DFT results

1. Ca$_{3}$MoO$_{6}$ (R$\bar{3}$): r2SCAN+rVV10 modulus of rigidity 51 GPa, E 134 GPa
2. magnesium thioaluminate (MgAl$_{2}$S$_{4}$) (Pnma): r2SCAN meta-GGA ionisation energy of a hydrogen-like donor 123.1 meV, hydrogenic donor radius 6.0 Å, static relative permittivity ε$_{r}$ screening a point charge 9.8
3. Sr2AuSb (Fm-3m): r2SCAN meta-GGA magnetization M 0.00 μB/atom
4. BiInTeO$_{6}$ (P$\bar{3}$1c): HSE06 with spin-orbit coupling where it matters, over all directions effective mass of electrons 0.50 mₑ
5. copper tantalum telluride (Cu$_{3}$TaTe$_{4}$) (P$\bar{4}$3m): DD-r2SCANH with spin-orbit coupling lowest direct band-to-band transition energy minus band gap in DD-r2SCANH 0.63 eV
6. MgZn$_{3}$Te$_{4}$ (Pmn2$_{1}$), (230) facet: the study of adsorption in HSE06+D4 (starting from r2SCAN+rVV10's structures) adsorption energy of sulfur from HSE06 with the D4 dispersion correction 0.34 eV
7. pectolite (NaCa$_{2}$Si$_{3}$O$_{8}$(OH)): HSE06 hybrid DFT HSE06 bulk modulus 88 GPa, modulus of rigidity from HSE06 50 GPa, Young's modulus calculated with HSE06 126 GPa
8. ilmenite-type manganese metastannate: r2SCAN meta-GGA largest site-resolved magnetic moment 4.16 Bohr magnetons, saturation magnetization 0.00 T, FM stabilisation energy against the most favourable competing order -20 meV per magnetic atom
9. Mg3ZnSe4 (Pmn21): r2SCAN meta-GGA modulus of rigidity 19 GPa, E 52 GPa
10. antifluorite Mg2Ge (Fm-3m): B3LYP formation enthalpy -0.41 eV/atom [measured: formation enthalpy = -115 kJ/mol]
11. Y$_{4}$InTe$_{3}$ (Cmmm), (201) facet: r2SCAN+rVV10 E$_{surf}$ 0.67 J m⁻²
12. CuGa$_{2}$Te$_{4}$ (I$\bar{4}$2m): r2SCAN+rVV10 magnetization M 0.00 μB/atom
13. scandium(III) sulfide (Sc$_{2}$S$_{3}$) (Fddd), copper atom occupying a scandium lattice site: the study of a defect (r2SCAN, along one configuration coordinate) full width at half-maximum (FWHM) of the defect-related PL band at 300 K 0.35 eV, HR factor of the defect 12.9
14. Cd3ZnS4 (P-43m), (331) surface: r2SCAN+rVV10 E$_{surf}$ 0.74 J m⁻²
15. LaPt$_{5}$Sn$_{3}$ (Cmcm): r2SCAN meta-GGA formation enthalpy -0.67 eV/atom
16. Ti$_{2}$Rh$_{5}$Al (Pbam): DFT (PBEsol) modulus of rigidity 111 GPa, E 289 GPa